1. CH3N adsorbed on Ru(10-11): rev-vdW-DF2 sum of net atomic Bader charges over the adsorbate -0.55 e, adsorption-induced work function change at a coverage of one adsorbate per 0.93 nm² -0.49 eV, highest harmonic wavenumber of the adsorbate 2989 1/cm
2. amorphous SiO2 film surface with an areal OH density of 4.1/nm², reaction MoF6 → MoF5* + F* at a full inhibitor layer of ethanol (bound by EtOH + OH* → C2H5O* + H2O; 3.4 per nm²), less one molecule per cell,, 1.45 nm² cell, gas at 10 Pa: transition-state theory on HSE06-D3(BJ)//r²SCAN+rVV10 (remark: not checked against measurements; a product has no bond to the surface, and might desorb; one patch of a glass that a learned potential made; the product can fall back, so it assumes a further step that takes 1 s; the slab has a lower form; with estimated vibrations) log10 of the site-normalized net reaction rate in s⁻¹ at 250 °C, with competing channels neglected -7.9, log10 of the site-normalized net reaction rate in s⁻¹ at 400 °C, with competing channels neglected -7.7, log10 of the site-normalized net reaction rate in s⁻¹ at 550 °C, with competing channels neglected -8.8
3. amorphous In-Ga-O with In:Ga = 1:1, O atom (bonded to 2 In and 1 Ga; 3.28 Å from the defect) at an O vacancy holding one H (charge -1; as H on metal; the missing O was bonded to 2 In and 1 Ga; nearest metals In at 1.8 Å, In at 2.1 Å, Ga at 2.1 Å, In at 3.7 Å and Ga at 3.7 Å): LAK on r²SCAN geometries (remark: such values missed their lab check; a learned potential made the glass; metals trap two of the electrons, and in HSE06 such forms are almost never as stable as charge +1) nuclear quadrupole coupling constant C_Q of ¹⁷O 4.78 MHz
4. magnesium- and silicon-codoped wurtzite AlN, with 16.7% and 16.7% of cation sites occupied, respectively, stress-free, one quasi-random Al32Mg8Si8N48 cell: r²SCAN+rVV10 (Z*11 + Z*22)/2 of Al, mean, with axis 3 along c 2.55 e, mean Born dynamical charge of Al along [0001] or [001] (c axis) 2.70 e, (Z*11 + Z*22)/2 of Mg, mean, with axis 3 along c 1.83 e, mean Born dynamical charge of Mg along [0001] or [001] (c axis) 1.97 e, (Z*11 + Z*22)/2 of Si, mean, with axis 3 along c 3.09 e, mean Born dynamical charge of Si along [0001] or [001] (c axis) 3.17 e
5. wurtzite AlN doped with 25% Yb on the cation sites, stress-free, one quasi-random Al36Yb12N48 cell, single domain: HSE06 (remark: not checked against measurements) e33 2.02 C/m2, e31 -0.74 C/m2, e15 -0.33 C/m2, effective piezoelectric stress coefficient e31,f of a clamped film -1.69 C/m2
6. amorphous HfO2 film surface with an areal OH density of 6.7/nm², reaction O-[C4H12NSi]* + Ru(EtCp)2 → O-Ru(EtCp)* + [C4H12NSi]EtCp (Ru(EtCp)2 = bis(ethylcyclopentadienyl)ruthenium) at a full inhibitor layer of bis(dimethylamino)dimethylsilane (bound by SiMe2(NMe2)2 + H* → SiC4H12N* + C2H7N; 1.7 per nm²), 1.19 nm² cell, gas at 10 Pa: transition-state theory on ωB97M-V//r²SCAN+rVV10 (remark: not checked against measurements; from a constrained structure, not a true saddle; one patch of a glass that a learned potential made; with estimated vibrations) log10 of the surface reaction rate constant relative to the adsorbed state, k in s⁻¹, T = 250 °C -40.8
7. a-In–Ga–Zn–O with cation ratio In:Ga:Zn = 3:2:1, O atom (bonded to 4 In; 3.88 Å from the defect) at an O vacancy holding one H (charge -1; as H on metal; the missing O was bonded to 2 In and 2 Ga; nearest metals Ga at 2.0 Å, In at 2.1 Å, In at 2.2 Å, Ga at 2.2 Å and In at 3.5 Å): HSE06 on r²SCAN geometries (remark: such values missed their lab check; a learned potential made the glass; metals trap two of the electrons, and in HSE06 such forms are almost never as stable as charge +1) nuclear quadrupole coupling constant C_Q of ¹⁷O 1.70 MHz
8. cation–anion codoped Pca2₁ Hf0.5Zr0.5O2 (Sc on 6.25% of cation sites, F on 3.12% of anion sites), stress-free, one quasi-random Hf15Zr15Sc2O62F2 cell: PBEsol (remark: not checked against measurements) unit-cell edge length a 5.239 Å, lattice constant b 5.032 Å, lattice parameter c 5.061 Å
9. La,Y-codoped polar orthorhombic (Pca2_1) Hf0.5Zr0.5O2 with La on 6.25% and Y on 6.25% of the cation sites and compensating vacancies on 3.12% of the O sites, stress-free, one quasi-random Hf14Zr14La2Y2O62 cell, uniform polarization reversal with oxygen crossing the cation planes, through Pbcm: r²SCAN+rVV10 (remark: this method missed its lab check; real films switch at far lower fields) intrinsic switching field from the maximum slope of the energy path, forward 17.3 MV/cm, intrinsic coercive field from max. dE/dP along the path, backward switching 30.4 MV/cm
10. isolated slab of 6 cation layers cleaved from bulk α-Al2O3 (corundum, R-3c) along the (11-20) plane, indexed on a 4.8 × 4.8 × 13.0 Å cell, at -2% biaxial strain, bare: r²SCAN+rVV10 (remark: not checked against measurements) in-plane normal stress of the equally strained bulk along the 5.01 Å lattice vector (positive in tension) -12.47 GPa, in-plane normal stress of the equally strained bulk transverse to the 5.01 Å lattice vector (positive in tension) -11.47 GPa, magnitude of the in-plane shear stress along the 5.01 Å cell edge in the bulk crystal at the same strain 0.18 GPa, σ_surf along the 5.01 Å cell vector (tension-positive convention) 4.24 N/m, transverse surface stress (90° to the 5.01 Å cell axis, tensile > 0) 7.73 N/m, magnitude of the surface shear stress along the 5.01 Å cell edge 0.66 N/m
11. theta-CuGa2, r2SCAN structure: r²SCAN ρ₀λ product along a (constant mean free path approximation) 8.96 ×10⁻¹⁶ Ω m², resistivity–mean free path product for transport along c, constant-λ approximation 13.1 ×10⁻¹⁶ Ω m², product of bulk resistivity and electron mean free path ρ0λ (constant λ, conductivity averaged over directions) 10.0 ×10⁻¹⁶ Ω m²
12. the intermediate in the aqueous cleavage of the Ga-O bond of Ga(OH)2(H2O)-OGa(OH)2(H2O) (a cluster model of Ga2O3) by HF with H3O⁺, 3 further explicit waters, etchant at 1 mol/L, its parts already together, a path on which the metal first binds the new group; at this point: with the bond whole and a new group other than water on the metal: B3LYP-D4/C-PCM r(Ga–O_leaving) 1.958 Å, length of the new Ga-F bond 1.854 Å, bond angle between the newly attached and departing groups 175 °
13. one added water molecule (whole or as two hydroxyls) in amorphous In-Ga-Zn oxide (In:Ga:Zn = 3:1:1), at a site beside a void where it rests at charge 0 as two hydroxyls, with O bonded to Zn at 2.04 Å, Zn at 2.08 Å, Zn at 2.12 Å, and O bonded to Ga at 2.10 Å, In at 2.12 Å, Zn at 2.12 Å, Fermi level at the conduction band minimum, against water vapour: HSE06 (remark: a learned potential made the glass; not checked against measurements, and a related check on crystals missed; without dispersion; one site in one model) formation energy of the defect in the 0 charge state -0.79 eV
14. D023 zirconium trialuminide, D023 structure: PBEsol + Boltzmann transport (remark: the same calculation in r2SCAN missed its lab check) electron-phonon resistivity at 295 K along [100] 8.09 micro-ohm cm, ρph along the c axis at 295 K 16.5 micro-ohm cm, ρph,avg at 295 K (average over directions) 9.75 micro-ohm cm
15. the Σ97 (978)[11-2] symmetric tilt grain boundary in bcc Ta: r²SCAN (remark: not checked against measurements; may depend on the cell's size) ideal work of separation referenced to relaxed pristine surfaces 4.45 J/m2
16. gaseous CH3CHCO, 10 Pa in 100 Pa of N2: unimolecular rate theory on ωB97M(2)//PBE0-D3(BJ) (remark: the same calculation in ωB97M-V missed its lab check on main-group rates; faster routes may be missing; the fastest channel needs a change of spin, so may be far slower) log10(k_max / s⁻¹) for total one-step unimolecular decomposition at 100 °C, with k_max an upper bound -25.2, log10(k_max / s⁻¹) for total one-step unimolecular decomposition at 200 °C, with k_max an upper bound -16.5, log10(k_max / s⁻¹) for total one-step unimolecular decomposition at 300 °C, with k_max an upper bound -10.9, log10(k_max / s⁻¹) for total one-step unimolecular decomposition at 400 °C, with k_max an upper bound -7.1, conservative (lower-bound) decomposition temperature, total one-step unimolecular rate of 0.01 s⁻¹ 615 °C
17. W2C [P-31m], H migration by the interstitial mechanism: PBEsol on rescaled r²SCAN geometries (remark: not checked against measurements; reaching this path from the most stable site may cost more) migration barrier for 3D diffusion without ZPE correction 1.01 eV, activation energy for three-dimensional migration including r2SCAN zero-point energy 1.12 eV
18. hexagonal germanium(IV) oxide, Ru at an interstitial site: HSE06 (remark: a lower state may be missing; less sure for a partly filled d or f shell; a charge may not be stable; the carriers may be the host's own; the host's gap may be too narrow; this method missed its lab check) (4+/3+) transition level above the valence band 0.22 eV, (4+/3+) transition level below the conduction band 5.64 eV
19. TiN (100), bare, reaction [C5H7O2]* + Mo(C6H6)2 → [C5H7O2]Mo(C6H6)* + C6H6 at a full inhibitor layer of acetylacetone (enol) (bound by Hacac → C5H7O2* + ½ H2; 3.4 per nm²), 1.78 nm² cell, gas at 10 Pa: transition-state theory on r²SCAN+rVV10 (remark: not checked against measurements; a higher saddle may lie on the way; a spectator ligand has slipped on or left its metal; an unconfirmed saddle; its electronic state is in doubt; with estimated vibrations) Arrhenius activation energy Ea with the adsorbed state as initial state, T = 250 °C 3.94 eV, log10 of the pre-exponential factor for the reaction from the adsorbed state in s⁻¹ at 250 °C 12.7, log10 of the surface reaction rate constant relative to the adsorbed state, k in s⁻¹, T = 250 °C -25.2
20. slab model of the orthorhombic Pca21 Hf0.5Zr0.5O2 (111) surface (free-standing, 8 cation layers), polar axis c, Hf and Zr in alternate planes, with 4 × (O replaced by 2 F) on each face per 45 Å² cell: r²SCAN+rVV10 (remark: not checked against measurements; the k-mesh can miss a band edge) IP of the P+ surface 7.32 eV, ionisation potential at the negatively polarised face 10.14 eV, Eea (positively polarised face) 4.41 eV, Eea (negatively polarised face) 7.23 eV, computed energy band gap (counting any surface states) 2.91 eV
21. Pbcn-phase HfO2 with Sc and Ta substituting 12.5% and 12.5% of the cations, respectively, stress-free, one quasi-random Hf24Sc4Ta4O64 cell: r²SCAN+rVV10 Sc effective coordination number 5.8, d_mean(Sc), bond length 2.104 Å, Hf effective coordination number 5.8, d_mean(Hf), bond length 2.077 Å, Ta effective coordination number 5.7, d_mean(Ta), bond length 1.983 Å
22. clean (110) facet of W, reaction [C4H10O3P]H* + Hf(MeCp)2Me(OMe) → [C4H10O3P]Hf(MeCp)2(OMe)* + CH4 (Hf(MeCp)2Me(OMe) = methoxo(methyl)bis(methylcyclopentadienyl)hafnium) at a full inhibitor layer of butylphosphonic acid (bound by BuPO3H2 → PC4H10O3* + ½ H2; 5.4 per nm²), 1.48 nm² cell, gas at 10 Pa: transition-state theory on r²SCAN+rVV10 (remark: not checked against measurements; from a constrained structure, not a true saddle; the final products' energy is unknown; with estimated vibrations) log10 of the site-normalized net reaction rate in s⁻¹ at 150 °C, with competing channels neglected -57.6, log10 of the site-normalized net reaction rate in s⁻¹ at 250 °C, with competing channels neglected -47.6, log10 of the site-normalized net reaction rate in s⁻¹ at 350 °C, with competing channels neglected -40.8
23. the product complex of the gas-phase reaction Al(CH3CH(CH3)O)(CH3)2 + Si(NH2)4 → Al(CH3CH(CH3)O)(CH3)(NH2) + Si(CH3)(NH2)3, singlet; second reactant: a molecular model of an amino group; surface modeled: silicon nitride: PBE0-D3(BJ)//ωB97X-D3(BJ) (remark: not checked against measurements) ΔH_298 with respect to the isolated reactants -133.7 kJ/mol
24. single tantalum adatom on suspended monolayer TiS2 (1T polytype) without defects, where it lands: r²SCAN+rVV10 (remark: the spin state depends on the k-mesh) Hirshfeld atomic spin moment, Ta 0.47 Bohr magnetons, total spin moment M_tot 0 Bohr magnetons
25. D024 TiPt3, r2SCAN structure: LAK + Boltzmann transport with a constant mean free path (remark: the same calculation in r2SCAN missed its lab check) ordinary RH (B ∥ a, B → 0, 295 K) 7.47 ×10⁻¹⁰ m³/C, ordinary Hall resistivity per unit field ρH/B at 295 K for weak B along c (negative for electron-like conduction) 96.5 ×10⁻¹⁰ m³/C, low-field ordinary Hall constant at 295 K, averaged over field directions (positive if hole-like) 37.1 ×10⁻¹⁰ m³/C
26. layered hexagonal AlN alloyed with Mg and V (33.3% and 16.7% of the cation sublattice, respectively), flat layers imposed, stress-free, one quasi-random Al24Mg16V8N48 cell: r²SCAN+rVV10 (remark: not checked against measurements) unit-cell edge length a 3.392 Å, lattice parameter c 4.168 Å
27. cubic copper (Cu) [Fm-3m], Sn impurity on the (111) surface, unreconstructed, with the B step (close-packed, with a triangular microfacet), on the vicinal (332) surface with terraces 11.7 Å wide, one Sn per 7.6 Å of step: r²SCAN+rVV10 on rescaled PBEsol geometries (remark: not checked against measurements; sensitive to the k-mesh) energetic preference for the best step site over the best terrace site (positive for accumulation at steps) 0.25 eV, change in step line energy upon Sn segregation from the terrace to the step edge -33 meV/Å, log10 of the step-to-terrace site occupancy ratio (most stable site of each, dilute Boltzmann estimate at 25 °C) 4.2, log10 of the step-to-terrace site occupancy ratio (most stable site of each, dilute Boltzmann estimate at 200 °C) 2.7, log10 of the step-to-terrace site occupancy ratio (most stable site of each, dilute Boltzmann estimate at 400 °C) 1.9
28. gas-phase reaction Al(CH3O)(CH3)2 → AlH(CH3)2 + HCHO: transition-state theory on PBE0-D3(BJ) with Lindemann falloff (remark: the same calculation in ωB97M-V missed its lab check on main-group rates; the saddle lies below the separated products) common logarithm of the gas-phase rate coefficient in s⁻¹ at 300 °C, N2 pressure 100 Pa -4.7
29. wurtzite gallium mononitride, P dopant on a N site, charge 0, atom: P with 4 Ga at 2.20 to 2.21 Å, part of the defect: HSE06 ΔSCF on r²SCAN geometries (remark: such values missed their lab check, which had only other elements) P 2p core-level binding energy shift relative to substitutional P on the Ga site in charge state +2 -6.30 eV
30. reaction Ni(dmap)2* → Ni(dmap)* + dmap* on Ni(111), dmap: 1-dimethylamino-2-propoxide: rev-vdW-DF2 (remark: this method missed its lab check; DFT didn't follow the whole path) reaction barrier measured from the adsorbed reactant 0.83 eV, saddle-point energy with respect to the gaseous reactant -1.45 eV
31. a-In–Ga–Zn–O with cation ratio In:Ga:Zn = 1:3:2, O atom (bonded to 1 In, 2 Ga and 1 Zn at 1.89 to 2.39 Å), defect-free, quenched sample 4: LAK on r²SCAN geometries (remark: such values missed their lab check; a learned potential made the glass) nuclear quadrupole coupling constant C_Q of ¹⁷O -1.72 MHz
32. CuAu-ordered GaAlAs2 [P-4m2], B on Ga's site, an ordered alloy: DD-RSH-CAM single stable charge state of the dopant 0.00 e